- isolated In adatom at a close-packed step edge of Al(100): r2SCAN+rVV10 (remark: this method missed its lab check on metal adatoms) adsorption energy at the step's foot, from the free atom (negative if bound) -2.889 eV
- a single In adatom at an A step (with a square microfacet) of Cu(111): DFT (PBEsol) (remark: the same calculation in r2SCAN+rVV10 missed its lab check on metal adatoms) adsorption energy at the step's foot, from the free atom (negative if bound) -3.504 eV
- isolated Fe adatom at a close-packed step edge of Au(100): DFT (PBEsol) (remark: the same calculation in r2SCAN+rVV10 missed its lab check on metal adatoms) adsorption energy at the step's foot, from the free atom (negative if bound) -4.244 eV
- a single Fe adatom at a B step (with a triangular microfacet) of Ir(111): DFT (PBEsol) (remark: the same calculation in r2SCAN+rVV10 missed its lab check on metal adatoms) adsorption energy at the step's foot, from the free atom (negative if bound) -5.755 eV
- Al/Zn(0001) (single adatom, B step, triangular microfacet): DFT (PBEsol) (remark: the same calculation in r2SCAN+rVV10 missed its lab check on metal adatoms; the adatom is metastable, as it's lower once it enters or rearranges the surface) adsorption energy at the step's foot, from the free atom (negative if bound) -3.220 eV
- single adatom of Al at a step of type A (square microfacet) on Ni(111): RPBE (remark: the same calculation in r2SCAN+rVV10 missed its lab check on metal adatoms) adsorption energy at the step's foot, from the free atom (negative if bound) -4.357 eV
- a single Bi adatom at a close-packed step of Ta(110): RPBE (remark: the same calculation in r2SCAN+rVV10 missed its lab check on metal adatoms) adsorption energy at the step's foot, from the free atom (negative if bound) -4.174 eV
- single adatom of Sn at a step of type A (square microfacet) on Hf(0001): RPBE (remark: the same calculation in r2SCAN+rVV10 missed its lab check on metal adatoms; the slab's magnetism may be an artefact) adsorption energy at the step's foot, from the free atom (negative if bound) -4.194 eV